1. inverse Heusler Mn2NiAl: DFT (r2SCAN) unscreened free-electron (Drude) plasma energy 3.89 eV, lowest volume plasmon energy Ep 16.00 eV, solar absorptance of an opaque sample 49 %, daylight transmission at 10 nm thickness 29 %, average interband contribution to Im(ε) in the 800–2500 nm range 25
2. Sc4CuS2 (#63): DFT (r2SCAN) abs. cross section per particle volume (small sphere in water, 400–700 nm) 24 μm²/μm³, abs. cross section per particle volume (small sphere in water, 700–1350 nm) 7.7 μm²/μm³
3. CaGa2Al4 (P42/mnm): DFT (r2SCAN) (remark: metallic, and in good metals electrons carry most of the heat) bulk-to-shear modulus ratio 1.76, speed of longitudinal sound waves 5.82 km/s, transverse speed of sound 3.31 km/s, mean acoustic wave velocity 3.68 km/s, Debye temperature (ΘD) 412 K, minimum lattice thermal conductivity κ_min 0.98 W/(m·K)
4. CsPbSbBr6 (#149): r²SCAN+rVV10 energy separation ΔE to the next valence band 0.23 eV
5. Pd9Pt2Au (#123): DFT (r2SCAN) palladium 4d occupation number per atom 9.3, band center ε_4d − EF of occupied Pd states -2.53 eV, platinum 5d occupation number per atom 8.9, band center ε_5d − EF of occupied Pt states -2.96 eV, gold 5d occupation number per atom 9.7, band center ε_5d − EF of occupied Au states -4.06 eV
6. YPd2Zn (#194): DFT (r2SCAN) elastic tensor component C11 172 GPa, elastic tensor component C12 95.6 GPa, elastic tensor component C13 78.4 GPa, elastic tensor component C33 160 GPa, elastic tensor component C44 36.7 GPa
7. Fr2PmAgBr6 (#225): r²SCAN+rVV10 (remark: 4f levels left out) formation energy relative to the convex hull 0.0 meV atom⁻¹, theoretical density 5.40 g/cc, formation energy with SOC -1.786 eV/atom
8. KTl2CrCl6 (P21/c): r²SCAN+U+rVV10 Vzz at the K nucleus 0.96 ×10²¹ V/m², quadrupole asymmetry parameter for potassium 0.39, unsigned quadrupole coupling constant (QCC) of K 1.40 MHz, max. NQR freq. (K) 0.720 MHz, Vzz at the Tl nucleus -3.51 ×10²¹ V/m², quadrupole asymmetry parameter for thallium 0.33
9. MgV6O5F19 (#1): r²SCAN+U+rVV10 mean Bader charge on magnesium atoms 1.80 e, mean Bader charge on vanadium atoms 2.43 e, mean Bader charge on oxygen atoms -0.84 e, mean Bader charge on fluorine atoms -0.64 e
10. Sc6CuAu5 (#65): DFT (r2SCAN) Sc–Au nearest-neighbor distance 2.79 angstrom, Sc–Cu nearest-neighbor distance 2.88 angstrom
11. MnCo4 (#87): DFT (r2SCAN) (remark: elastically unstable) elastic tensor component C16 -67.7 GPa
12. RbTaOBr4 (#5): r²SCAN+rVV10 intralayer electron effective mass 1.4 m₀, m*_DOS (electrons) 3.7 m₀, conduction-band effective DOS at 300 K 1.8e+20 cm⁻³, energy separation to the next conduction band 0.38 eV, hole effective mass 2.1 m₀, in-plane hole mass 1.6 m₀
13. Fr3P (P63/mmc): r²SCAN+rVV10 abs. cross section per particle volume (small sphere in water, 400–700 nm) 15 μm²/μm³, abs. cross section per particle volume (small sphere in water, 700–1350 nm) 6.2 μm²/μm³
14. LiCa2Al (Fm-3m): DFT (r2SCAN) abs. cross section per particle volume (small sphere in water, 400–700 nm) 25 μm²/μm³, abs. cross section per particle volume (small sphere in water, 700–1350 nm) 11 μm²/μm³
15. Ce4N2Se3 (C2/c): DFT (r2SCAN) charge-current spin polarization Pj 98 %
16. VCrAlC (#164): DFT (r2SCAN) density of electronic states at εF 0.66 per eV per atom